Simulation summary

- CsSnTe2S (#2), Cl_S, substitution level 1/6: PBEsol+D3 (remark: doubtful: it includes the strain energy of another functional's geometry) substitution energy E_sub -0.7 eV
- MnRhNiAl (#216): DFT-PBEsol softest optical mode frequency at q = 0 (negative if unstable) 185.2 cm^-1
- Mg3CdAsSe2I (#1): DFT-PBEsol ΔE_mix vs. I-4 Cd4AsSe2I and I-4 Mg4AsSe2I -3.471 meV per atom
- Ca2La3Sn3 (#193): SCAN+rVV10 (remark: doubtful: the average over energy may be far from the value at the Fermi level itself, and can even change the other way) density of states N(E) averaged over approximately EF ± 0.4 eV 0.488 states/eV per atom
- ordered Hf0.5Zr0.5Ge(110) surface (#26), slab thickness = 9.4 Å: DFT-r2SCAN surface energy per unit area 1.8 J/m^2
- Sn2GeSiO8 (#44), Bi_Sn (site 2 of 2), substitution level 1/8: DFT-PBEsol calculated largest Eg near the Fermi energy 0.814 eV, calculated gap between the highest occupied and lowest unoccupied levels 0.000 eV
- B2 LaAg, Pd_Ag, substitution level 1/16: DFT-PBEsol density of states N(E) averaged over approximately EF ± 0.4 eV 1.066 states/eV per atom
- BaGeAsP (#24): SOGGA11 shear modulus (VRH average) 19.67 GPa, Young's modulus (Voigt–Reuss–Hill average) 50.82 GPa, maximum zone-centre vibrational frequency of the computational cell 356.6 cm^-1, Hill-averaged Poisson ratio 0.292, longitudinal wave speed cL in a polycrystal 3.708 km s⁻¹, shear sound speed (polycrystalline) 2.010 km s⁻¹